Calculated properties

We ran r2SCAN meta-GGA on a neutral Ca vacancy in Ca2NH [R-3m] (28-atom cell) and found that its net spin magnetization integrated over the cell is 2 μB and its max. atomic spin moment ms is 0.561 μB.

When the TiMoVO6(100) surface [P42nm] (9.4 Å thick film) is calculated with r2SCAN meta-GGA, the E_surf is 0.87 J/m^2.

When CaIrCoSi2 [I-4m2] is calculated with DFT (PBEsol), the mean atomic volume is 15.6 Å^3/atom.

We ran r2SCAN meta-GGA on the La4CoTe2(100) surface [I4/mmm] (4.8 Å thick film) and found that its E_surf is 0.64 J/m^2.

We ran LMBJ on BaSr3S4 [P63/mmc] and found that its calculated electronic band gap is 3.23 eV.

When Mn2SSe2 [R-3m] is calculated with HSEsol, the max. atomic spin moment ms is 4.231 μB.

When a cadmium-on-aluminum substitution (Cd(Al)) (4-fold site) in CaAl2SiO6 [Cc] (1/8 substitution) is calculated with r²SCAN+D3(BJ) (remark: doubtful: it includes the strain energy of another functional's geometry), the substitutional energy is 8.67 eV.

When a lanthanum-on-barium substitution (La(Ba)) (17-fold site) in Ba3Ag8Ga3 [P-1] (1/6 substitution) is calculated with r²SCAN+SOC (remark: doubtful: it includes the strain energy of another functional's geometry), the substitutional energy is -0.64 eV.

When the SrTeF6(100) surface [C2/m] (8.9 Å thick film) is calculated with r2SCAN meta-GGA, the E_surf is 0.10 J/m^2.

When V3Mo [Fm-3m] is calculated with HISS, the D(E) averaged from about 0.2 eV below to about 0.2 eV above EF is 1.130 states/eV per atom and the ⟨vF⟩ is 5.273 10⁵ m/s.

We ran DFT (PBEsol) on In3AsS2 [Immm] and found that its incompressibility is 69 GPa.

When the neutral silver vacancy (V(Ag)) in Ag2CrGaF8 [Cmmm] (calculated in a cell of 24 atoms) is calculated with HSE06 hybrid DFT, the calculated widest gap in the density of states around EF is 3.877 eV, the calculated E_LUMO − E_HOMO is 0.000 eV, the net spin magnetization integrated over the cell is 5 μB and the max. atomic spin moment ms is 2.492 μB.

We ran mBJ on BaAl2S2Se2 [Cccm] and found that its hole eff. mass (directional harmonic avg.) is 0.954 mₑ.

We ran HSE06 hybrid DFT on TiPtSO3 [Cm] (remark: doubtful: it includes the strain energy of another functional's geometry) and found that its heat of formation is -1.39 eV per atom.

We ran HSEsol+SOC on Rb3OI [P63/mmc] and found that its calculated electronic band gap is 2.02 eV.

We ran HSE06 hybrid DFT on Si substituting for P in SrGeP2O8 [C2/m] (1 in 8) and found that its calculated widest gap in the density of states around EF is 4.421 eV, its calculated E_LUMO − E_HOMO is 2.019 eV, its net spin magnetization integrated over the cell is 1 μB and its max. atomic spin moment ms is 0.705 μB.

When Ta3V3Si2Ge [P-6] is calculated with PBEsol+DMFT, the largest local d moment surviving at long times in the paramagnet is 0.547 μB, the maximum instantaneous local moment of a d shell is 1.917 μB and the quasiparticle mass enhancement factor m*/mb is 1.398.

When the Sc2Au4ZnGa(10-10) surface [R-3m] (6.6 Å thick film) is calculated with HSE06 hybrid DFT, the calculated electronic band gap is 0.00 eV.

When a neutral hydrogen interstitial defect (H(i)) in SrPbTeO6 [P312] (calculated in a cell of 27 atoms) is calculated with GAM, the calculated widest gap in the density of states around EF is 1.327 eV and the calculated E_LUMO − E_HOMO is 0.000 eV.

When the PdNi3GeSi(11-20) surface [P3m1] (7.9 Å thick film) is calculated with r2SCAN meta-GGA, the E_surf is 1.51 J/m^2.

We ran PBEsol+DMFT on Ti6CoSb2 [P-62m] and found that its largest local d moment surviving at long times in the paramagnet is 0.186 μB and its maximum instantaneous local moment of a d shell is 1.691 μB.

We ran r²SCAN+SOC on the neutral palladium vacancy (V(Pd)) in Zr2Pt3PdSi4 [P-4m2] (40 atoms per supercell, pure elements as reference) (remark: doubtful: it includes the strain energy of another functional's geometry) and found that its defect formation enthalpy ΔHf is 1.21 eV.

We ran HSE06 hybrid DFT on the NaAlSe2(001) surface [C2/m] (5.6 Å thick film) and found that its calculated electronic band gap is 3.27 eV.

When the neutral silicon vacancy (V(Si)) (site 2 of 5) in GeSi8C3 [Pmm2] (calculated in a cell of 48 atoms) is calculated with r2SCAN meta-GGA, the largest displacement magnitude among host-lattice atoms is 0.509 Å.